First-principles data

compound  symmetry  system  method  remark  result
β-gallium(III) oxide  C2/m  calcium substitutional on gallium, charge +1, spin 1, on the Ga site with 6 O at a mean 2.00 Å, about C1 symmetry  DD-PBE0 on HSE06 geometries  -  net spin magnetization summed over all Ca sites 0.00 electrons; net spin magnetization summed over all Ga sites -0.04 electrons; net spin magnetization summed over all O sites 2.04 electrons
monoclinic ZrO2  P21/c  Ca on Zr's site, charge -1, spin 1/2, about C1 symmetry  PBEsol on HSE06 geometries  this charge is never the stable one  net spin magnetization summed over all Ca sites 0.00 electrons; net spin magnetization summed over all O sites 1.05 electrons; net spin magnetization summed over all Zr sites -0.04 electrons